DFT results

The Ge–H complex (Ge_{Y}–H_{i}) in C-type yttrium oxide was studied in DFT-HSE06, where its transition level above valence band (+2/0) equals 3.22 eV, its transition level below conduction band (+2/0) equals 2.43 eV, its transition level above valence band (0/-2) equals 4.13 eV and its transition level below conduction band (0/-2) equals 1.53 eV.
Within DFT-HSE06, interstitial N (N_{i}) in wurtsalt ZrZnN2 (remark: further charges may be stable) is found to have a transition level above valence band (+3/+2) of 0.54 eV, a transition level below conduction band (+3/+2) of 2.67 eV, a transition level above valence band (+2/+1) of 0.79 eV, a transition level below conduction band (+2/+1) of 2.41 eV, a transition level above valence band (+1/-1) of 1.01 eV and a transition level below conduction band (+1/-1) of 2.19 eV.
Within DFT-HSE06, interstitial Pb (Pb_{i}) in β-lead(II) oxide (remark: further charges may be stable) is found to have a transition level above valence band (+4/+3) of 0.47 eV, a transition level below conduction band (+4/+3) of 2.49 eV, a transition level above valence band (+3/+2) of 0.56 eV, a transition level below conduction band (+3/+2) of 2.40 eV, a transition level above valence band (+2/+1) of 2.10 eV and a transition level below conduction band (+2/+1) of 0.85 eV.
A Li substitutional on Zn (LiZn) in RbZn2BO3Cl2 (R32) was studied in DFT-HSE06 (remark: further charges may be stable), where its transition level above valence band (0/-1) equals 1.01 eV and its transition level below conduction band (0/-1) equals 4.60 eV.